DFT results

r2SCAN+U run on monoclinic O12 Sc1 W4 (C2/m) finished: slope of ln(magnetic moment) vs. ln(volume) = 1.00, bulk modulus = 158 GPa